Simulation summary

Formula & Space group & System & Method & Result & expt. \\
\hline
Mn-Co-Pd-Ni compound Mn$_4$CoPd$_2$Ni & I4/mmm & - & DFT-HSE06 & magnetization M 2.4 μ_B/atom & - \\
SrAu3 & R-3m & (11-20) surface, 7.0 Å film & DFT-PBEsol & surface energy σ 0.9 J/m^2 & - \\
titanium tungsten tantalum carbide (Ti$_2$WTa$_2$C$_5$) & R$\bar{3}$m & neutral $\mathrm{V_{Ti}}$, 40 atoms/cell & DFT-PBEsol & DOS near E$_F$ (about ±0.4 eV) 0.312 states/eV per atom & - \\
scandium indium aluminum nitride (Sc$_2$InAl$_2$N$_5$) & Imm2 & (010) face, 4.4 Å thick layer & DFT-HSE06 & surface energy σ 1.0 J/m^2 & - \\
Sc2Ni6Si & C2/m & (100) surface, 8.3 Å film & DFT-HSE06 & DOS near E$_F$ (about ±0.2 eV) 0.438 states/eV per atom & - \\
Mg5 S2 Se2 Te1 & Cm & - & M06 & computed E$_g$ 3.3 eV & - \\
cubic TaC & - & $\mathrm{Sc_{Ta}}$, 1 out of 27 & DFT-HSE06 & ΔE$_{sub}$ -1.1 eV & - \\
O3 S1 Sr1 & P2$_1$/m & - & DFT-r2SCAN & formation energy -2.4 eV atom⁻¹ & O3 S1 Sr1 (phase not stated): formation enthalpy -1177 kJ/mol (298 K) \\
MgYPt2 & Fm-3m & (110) surface, 7.0 Å film & DFT-r2SCAN & surface energy σ 1.1 J/m^2 & - \\
InGaNAs & Pmc21 & - & DFT-PBEsol & shear modulus (VRH average) 41.48 GPa; isotropic Young's modulus in the Voigt–Reuss–Hill (VRH) scheme 108.7 GPa; ν (Hill average) 0.311; Vickers hardness H$_V$ from an empirical formula 6.263 GPa; longitudinal sound velocity v$_l$ (polycrystalline) 4.966 km s⁻¹; shear sound speed (polycrystalline) 2.603 km s⁻¹ & - \\
francium lithium silver sulfide (FrLi$_2$AgS$_2$) & C2/m & - & DFT-HSE06 & computed E$_g$ 3.4 eV & - \\
As11 Br1 W6 & Cm & - & DFT-HSE06 & DOS near E$_F$ (about ±0.4 eV) 0.359 states/eV per atom & - \\
TaCr2 & Fd-3m & Cu substituting for Ta, 1 in 8 & DFT-PBEsol & ΔE$_{sub}$ 1.6 eV & - \\
magnesium cadmium sulfide (MgCd$_2$S$_3$) & P$\bar{3}$m1 & (10$\bar{1}$0) face, 13.1 Å thick layer & DFT-HSE06 & computed smallest direct gap 2.039 eV & - \\
iron aluminum silicide (Fe$_2$Al$_3$Si) & Fd$\bar{3}$m & $\mathrm{Ga_{Al}}$, 1 out of 12 & OFR2 & ΔE$_{sub}$ 0.5 eV & - \\
Sb1 Si2 Te3 Y6 & P$\bar{1}$ & $\mathrm{Ge_{Si}}$, 1 out of 6 & DFT-PBEsol & ΔE$_{sub}$ -0.4 eV & - \\